DFT results

In2Ga3Al3N8 in Pm, Pm order with 43% unlike pairs / HSE06@PBE / theoretical band-gap energy: 2.16 eV
CrMoC2 in No. 166 / SevenNet-0 (machine-learned potential) / lowest optical-branch frequency at the BZ center (negative for an imaginary mode): -90.42 cm^-1
MoReS4, 2D slab, in-plane εxx = εyy = +1.5% / MACE-MPA-0 (machine-learned potential) / strain energy Es: 8.368 meV/atom / mean in-plane stress (σxx + σyy)/2 (negative in compression): 2.867 N/m
ordered Sn0.5Si0.5O2 in No. 4 / SevenNet-0 (machine-learned potential) / volume per atom: 16.6 Å^3/atom